Simulation summary

When the ZrO2 (011) surface (polar orthorhombic phase, space group Pca2_1, No. 29) (polar axis c, bare, lowest termination found, mean of both sides, with O²⁻ added on the polarization's positive face and O²⁻ taken off on its negative one) is calculated with r2SCAN+rVV10 (remark: not checked against measurements), the surface energy is 1.79 J/m². When a W atom (in Cl3OW; bonded to O and 3 Cl, and to O and Ru of the surface) of reacted WOCl4 (split into Cl3OW (on O and Ru) and Cl (on Ru)) on Ru(0001) slab with an ordered (2×2) overlayer of O adatoms in threefold hcp positions (¼ monolayer) (adsorbed at a surface density of 0.99 × 10¹⁴ per cm²) is calculated with r2SCAN+rVV10 (remark: other products may be lower), the bond length W-O is 1.69 Å, the shortest bond length W-Cl is 2.30 Å, the longest bond length W-Cl is 2.46 Å, the bond length W-O (to the surface) is 2.27 Å, the bond length W-Ru (to the surface) is 2.49 Å and the height above the adsorbate-free surface's top heavy atom is 1.3 Å. When a Pt substitutional on B in hexagonal BN (best-case growth conditions for incorporation, μ_Pt = 0 eV and μ_B = -1.77 eV with the elemental standard states as zero) is calculated with r2SCAN+rVV10 with HSE06 band edges (remark: not converged with the cell's size; an unsure finite-size correction; not checked against measurements), the formation energy with Fermi level at valence band top (charge +2) is 5.72 eV and the formation energy with Fermi level at valence band top (charge -3) is 20.03 eV. We ran DFT (LDA) on Er-doped layered hexagonal GaN (41.7% of cation sites, layers held flat) (σ = 0, single SQS configuration, Ga28Er20N48) (remark: not checked against measurements) and found that its lattice constant a is 3.574 Å and its lattice constant c is 4.676 Å. When the surface reaction hfac(ads) + CH3CH2OH(ads) → Hhfac(ads) + CH3CH2O(ads) on Cu(111) (Hhfac: hexafluoroacetylacetone (enol), hfac: hexafluoroacetylacetonate) is calculated with r2SCAN+rVV10//rev-vdW-DF2 (remark: not checked against measurements), the reaction energy (each species adsorbed separately) is 0.19 eV. When the gas-phase dissociative ionization e⁻ + Hdmae → (CH3)2NCHCH2OH⁺ + H + 2 e⁻ (parent molecule: 2-dimethylaminoethanol) is calculated with ωB97M-V//ωB97X-D3(BJ), the thermochemical threshold energy at 0 K is 9.19 eV. When the aqueous oxidation of the Si-Si bond of Si(OSiH3)(SiH3)(OH)-SiH3 (a cluster model of silicon with oxygen) by H2O2 (stepwise oxidative pathway, 1 M etchant, 3 added explicit waters) is calculated with ωB97M-V/SMD//B3LYP-D4 (remark: this method missed its lab check), the Gibbs energy barrier at 25 °C (largest rise from the reactants or any minimum reached first) is 96.1 kJ/mol, the log10 of the Eyring rate per bond in s⁻¹ (25 °C, 1 mol/L of etchant) is -4.0 and the log10 of the second-order Eyring rate constant per bond in L mol⁻¹ s⁻¹ (25 °C, dilute limit) is -4.0. We ran r2SCAN on r2SCAN+rVV10 geometries on a surface Ga atom (bonded to 5 O; 4.4 Å below the adsorbate-free surface's top heavy atom) beside reacted GaCl3 (split into Cl2Ga (on O) and Cl (on Zn)) on amorphous InGaZnO4 surface with OH at an areal density of 6.9 nm⁻² (adsorbed at a surface density of 0.86 × 10¹⁴ per cm²) (remark: one small patch, and a learned potential made the glass; the surface is metastable, as it has a lower form; other products may be lower) and found that its Bader charge of Ga (ground state) is 1.92 e and its Bader charge of Ga (with the core hole, counting its charge) is 2.30 e. When the initial uptake of HfI4 after the inhibitor acetylacetone (enol) (100 Pa; a layer with a one-molecule gap in each cell wherever it stays) on bare W(110) versus amorphous Si3N4 with 4.3 NH2 and 4.3 NH per nm² (precursor at 10 Pa) is calculated with transition-state theory on rev-vdW-DF2//r2SCAN+rVV10 (no better than guessing on published processes) (remark: this method missed its lab check on sticking probabilities; first steps on ideal surfaces, not a film's selectivity; one patch of a glass that a learned potential made; the slab has a lower form; this approach missed its lab check on selectivity; uptake on Si3N4 may be too high; uptake on W(110) may be too high), the log10 of the uptake rate on W(110) over that on Si3N4 (150 °C) is 0.0, the log10 of the uptake rate on W(110) over that on Si3N4 (250 °C) is 0.0 and the log10 of the uptake rate on W(110) over that on Si3N4 (350 °C) is 0.0. We ran r2SCAN+rVV10 on one He atom on free-standing graphene with a divacancy whose 4 rim atoms are replaced by N (permeation TS) and found that its harmonic wavenumber of the guest with the sheet held still (highest mode) is 824 cm-1, its harmonic wavenumber of the guest with the sheet held still (2nd highest mode) is 726 cm-1 and its imaginary wavenumber along the path with the sheet held still is 477 cm-1. When RP-phase Sr2TiO4 co-doped with 2 La at the Sr site and 2 Al at the Ti site per 4 f.u. (lowest arrangement found, stress-free, space group Pmma, the ideal Ruddlesden-Popper cell's axes a ≤ b) is calculated with DFT (LDA) (remark: the same calculation in r2SCAN+rVV10 missed its lab check), the soft-mode frequency along a is 89 cm-1, the soft-mode frequency along b is 89 cm-1, the soft-mode frequency along c is 236 cm-1, the soft-mode share of the ionic permittivity along a is 0.18, the soft-mode share of the ionic permittivity along b is 0.18 and the soft-mode share of the ionic permittivity along c is 0.28. When the loss of one F atom from adsorbed MoF6 to the Mo(110) surface, leaving MoF5* and F*, at a fluorine precoverage of 7.1 atoms per nm² (1.12 nm² of surface per periodic cell) is calculated with rev-vdW-DF2 (remark: this method missed its lab check on clean surfaces' barriers; the layer rearranges into a higher form than its reference, and a lower one may exist; an adsorbed state may be short-lived; no saddle, as the path falls straight to the products; further bonds break past the saddle; the top lies below the separated reactants or products), the energy of the proposed path's top above the adsorbed reactant is -0.03 eV. We ran scalar-relativistic r2SCAN on the Tc + Pt system (two neutral atoms in free space) (most stable electronic state found, E = 0 for the dissociated atoms) (remark: not checked against measurements; r2SCAN's free Tc atom has a configuration that isn't the lowest in CCSD(T); lacks spin-orbit coupling, which matters here) and found that its interaction energy (1.1 Å apart) is 149.9 eV, its interaction energy (1.2 Å apart) is 91.20 eV, its interaction energy (1.3 Å apart) is 54.86 eV, its interaction energy (1.4 Å apart) is 32.43 eV, its interaction energy (1.5 Å apart) is 18.62 eV and its interaction energy (1.6 Å apart) is 10.18 eV. When a 6-atom Pt cluster on bare TaC(100) (lowest form found, unreacted with the surface) is calculated with DFT-PBEsol (remark: the same calculation in r2SCAN+rVV10 missed its lab check; the program warned about an electronic state), the binding energy per atom against free atoms (positive if bound) is 6.01 eV. We ran HSE06 on r2SCAN geometries on an In atom (bonded to 5 O; 3.76 Å from the defect) at an O vacancy holding one H (charge -1; as H on metal; the missing O was bonded to 3 In and 1 Ga; nearest metals In at 2.0 Å, Ga at 2.1 Å, In at 2.5 Å, In at 3.3 Å and In at 3.6 Å) in amorphous In-Ga oxide (In:Ga = 3:1) (remark: such values missed their lab check, which had only other elements; a learned potential made the glass; it may ionize in a larger cell; metals trap two of the electrons, and in HSE06 such forms are almost never as stable as charge +1; includes a lasting rearrangement of the glass) and found that its quadrupole coupling C_Q of ¹¹⁵In is 302 MHz. We ran CCSD(T)//PBE0-D3(BJ) on the gas-phase reaction cyclo[CH2CH2CH2CH2CH2CH2CH2CH2] → cyclo[CH2CH2CH2CH2CH2CH2CHCH] + H2 (remark: not checked against measurements) and found that its reaction enthalpy at 298 K is 117.5 kJ/mol.